First-principles data

- monoclinic Zn2HgCd3Te3Se3 (Cm, no. 8): Stillinger-Weber (force field) bulk modulus 53 GPa